Calculated properties

| crystal | system | method | remark | result |
|---|---|---|---|---|
| unsupported 12-cation-layer (011) slab cleaved from ferroelectric o-HfO2 (Pca21) | polar axis c, with 1 × (OH⁻ added on the positive face and H⁺ added on the negative face) per 37 Å² cell | r2SCAN+rVV10 | not checked against measurements | surface stress along the 5.22 Å cell edge (tensile positive) -0.14 N/m; surface stress component perpendicular to the 5.22 Å axis (positive in tension) 4.18 N/m; shear surface stress along the 5.22 Å cell edge (absolute value) 0.11 N/m |
| pair of neutral Ca and Rb atoms in vacuum | lowest electronic state found, head-on collision, by centre-of-mass energy | scalar-relativistic LDA | not checked against measurements | internuclear separation at closest approach for E = 1000 eV 0.549 Å; internuclear separation at closest approach for E = 3000 eV 0.3783 Å |
| reaction Co(CH2CHCH2)(CO)3(g) → Co(s) + 1/2 C2H4(g) + C2H2(g) + 3 CO(g) + 1/2 H2(g) | - | optB88-vdW//rev-vdW-DF2 | this method missed its lab check, putting depositions too far uphill | reaction energy from total electronic energies 4.75 eV; ΔG at 200 °C with each gas at 1 bar 1.62 eV; ΔG at 300 °C with each gas at 1 bar 1.05 eV; ΔG at 400 °C with each gas at 1 bar 0.48 eV |
| free-standing h-BN monolayer with one hexagonal ring removed and its 6 rim atoms each terminated with one H, plus one Cd adatom | - | RPBE on r2SCAN+rVV10 geometries | the same calculation in r2SCAN+rVV10 missed its lab check | adsorption energy at the most stable site, relative to the isolated atom (positive = bound) -0.14 eV; saddle-point energy for permeation relative to the free atom 2.12 eV; energy change from an adatom on the pristine sheet to the most stable site 0.02 eV; ΔETS for passing through the sheet (ref. adatom on pristine sheet) 2.00 eV |
| hydroxylated monoclinic ZrO2(-111) (bridging OH density 4.5 nm⁻²) | band of the symmetric C-H stretch of CH3 bonded to Si (3 modes per cell) at the reacting site after the step O-H* + SiMe3(NMe2) → O-SiMe3* + HNMe2, 1.3 nm² cell | rev-vdW-DF2 | the product may have lower forms | average length of the bonds undergoing the stretching vibration 1.104 Å |
| clean (001) surface of C54-type TiSi2 | reaction Hf(NMe2)4 → C8H23HfN4* + H* (by C-H scission; Hf(NMe2)4 = tetrakis(dimethylamido)hafnium) at a full inhibitor layer of 3-hexyne (bound by hexyne → C6H9* + H*; 2.6 per nm²), less one molecule per cell,, 1.57 nm² cell, gas at 10 Pa | transition-state theory on rev-vdW-DF2//r2SCAN+rVV10 | not checked against measurements; assumes that the H is carried off; from a constrained structure, not a true saddle; the slab has a lower form; with estimated vibrations | lg(r_net / s⁻¹) per site, competing pathways excluded, T = 150 °C -2.3; lg(r_net / s⁻¹) per site, competing pathways excluded, T = 250 °C -3.2; lg(r_net / s⁻¹) per site, competing pathways excluded, T = 350 °C -3.8 |
| alpha-Al2O3 | O(i) defect, charge -2, atom: Al with 6 O at 1.78 to 2.09 Å, 3.9 Å from the defect | PBEsol ΔSCF on r2SCAN geometries | such values missed their lab check, which had only other elements | Al 2p core-level binding energy shift from the defect-free crystal -0.89 eV |
| yttrium-doped ZrO2, antipolar orthorhombic phase (Pbca), 6.25% of cation sites doped, 1.56% of oxygen sites vacant as compensation | clamped to the polar phase's (111) plane at -2% biaxial strain, in its own lowest orientation, one quasi-random Zr30Y2O63 cell | HSE06 on r2SCAN+rVV10 geometries | not checked against measurements | energy relative to the polar orthorhombic Pca2_1 film -3.6 meV per formula unit |